Calculated properties

Within DFT-r2SCAN, MgAl3 (P3m1) is found to have a V/N of 17.9 A^3/atom. Li12Ca2La2Te3 (P4/nmm) was studied in DFT-PBEsol, where its V/N equals 25.4 A^3/atom. Within DFT-r2SCAN, Si3P4 (C2/m) is found to have a calculated band-gap energy of 0.94 eV. AlMoO2(OH)2 (P21) was studied in r2SCAN+U, where its mass density equals 4.74 g/cm^3 and its energy relative to competing phases equals 39 meV atom⁻¹. Zn3GaO3N (P3m1) was studied in DFT-HSE06, where its magnetic moment per atom equals 0.00 μB/atom. Si13F42 (Pm) was studied in DFT-HSE06, where its magnetic moment per atom equals 0.00 μB/atom. the Ta2IrB2(211) surface (P4/mbm) was studied in DFT-r2SCAN, where its surface energy per unit area equals 2.90 J/m². Within G0W0 from r2SCAN, ScHfTe3 (Imm2) (start: r²SCAN) is found to have a G0W0 quasiparticle lifetime of electrons 2 eV above the Fermi level of 1.9 fs, an electron inelastic mean free path λ at 2 eV in the G0W0 approximation of 0.5 nm, a hot-hole lifetime at 2 eV (G0W0) of 12.0 fs, an inelastic mean free path (IMFP) of 2 eV holes from G₀W₀ of 4.1 nm and an electron inelastic mean free path λ at 5 eV in the G0W0 approximation of 1.0 nm.